compound & theory & remark & bulk elastic modulus [GPa] \\
\hline
infinite-layer YNiO2 & r²SCAN & doubtful & 174 \\